With r²SCAN, we obtain for Nb₅Te₄ (#87) (+1% uniaxial strain along [001]) (remark: doubtful) a strain energy of 0.446 meV atom⁻¹.
Calculations on chalcopyrite silver aluminium sulfide (#122) (-1% biaxial strain in the (100) plane) with r²SCAN yield a strain energy of 0.939 meV atom⁻¹ and a mean in-plane stress σ_∥ (positive = tensile) of -0.689 GPa.
Calculations on Ba₄Ca₂SnGeTe₈ (#12) (+4.5% shear strain between [001] and [010]) with SevenNet-0 (machine-learned potential) yield a strain energy of 6.782 meV atom⁻¹ and a shear stress σ_s of 1.299 GPa.
With Stillinger-Weber (force field), we obtain for ZnCdHg₃S₂Te₃ (#6) (+0.5% biaxial strain in the (001) plane) a strain energy of 0.359 meV atom⁻¹ and a mean in-plane stress σ_∥ (positive = tensile) of 0.402 GPa.
Calculations on NaHCl2 (Pnnm) (+1.5% uniaxial strain along [010]) with vdW-DF-cx yield a strain energy of 0.278 meV atom⁻¹ and a uniaxial stress σ (positive in tension) of 0.297 GPa.
Calculations on Hf₂TiRu (#123) (-0.75% biaxial strain in the (001) plane) with MACE-MPA-0 (machine-learned potential) yield a strain energy of 1.430 meV atom⁻¹ and a mean in-plane stress σ_∥ (positive = tensile) of -1.673 GPa.
With r²SCAN, we obtain for L12 Fe₃Pt (#221) (+0.5% biaxial strain in the (111) plane) (remark: doubtful) a strain energy of -2.308 meV atom⁻¹.
Calculations on tetragonal zircon BVO (+1.5% uniaxial strain along [001]) with r²SCAN yield a strain energy of 2.035 meV atom⁻¹ and a uniaxial stress σ (positive in tension) of 3.110 GPa.
With rev-vdW-DF2, we obtain for SnS (P21/m) (-1% biaxial strain in the (001) plane) a strain energy of 1.543 meV atom⁻¹ and a mean in-plane stress σ_∥ (positive = tensile) of -0.993 GPa.
With PET-OMat-S (machine-learned potential), we obtain for AuPd₂CuSn₂ (#156) (+1% uniaxial strain along [1-100], other dimensions held) a strain energy of 0.744 meV atom⁻¹ and a uniaxial stress σ (positive in tension) of 1.319 GPa.
Calculations on α-ZrCr₂ (+3% biaxial strain in the (111) plane) with PET-OMAD-S (machine-learned potential) yield a strain energy of 12.44 meV atom⁻¹ and a mean in-plane stress σ_∥ (positive = tensile) of 4.994 GPa.
With MACE-MPA-0 (machine-learned potential), we obtain for KLiNb₂S₆ (#146) (+1% biaxial strain in the (10-10) plane) a strain energy of 0.731 meV atom⁻¹ and a mean in-plane stress σ_∥ (positive = tensile) of 0.448 GPa.
Calculations on Ag₃AuHg₂O₈ (#2) (+1% uniaxial strain along [100]) with SevenNet-0 (machine-learned potential) yield a strain energy of 0.358 meV atom⁻¹ and a uniaxial stress σ (positive in tension) of 0.838 GPa.
Calculations on AlBPSb (#6) (-3% biaxial strain in the (001) plane) with PET-OMAD-S (machine-learned potential) yield a strain energy of 17.16 meV atom⁻¹ and a mean in-plane stress σ_∥ (positive = tensile) of -4.848 GPa.
Calculations on BaSiO3 (P212121) (-1.2% biaxial strain in the (001) plane) with PET-OMAD-S (machine-learned potential) yield a strain energy of 1.861 meV atom⁻¹ and a mean in-plane stress σ_∥ (positive = tensile) of -1.548 GPa.
With PET-OMat-S (machine-learned potential), we obtain for Ti2NbMn3 (P4/mmm) (-1.5% uniaxial strain along [001]) a strain energy of 2.588 meV atom⁻¹ and a uniaxial stress σ (positive in tension) of -4.031 GPa.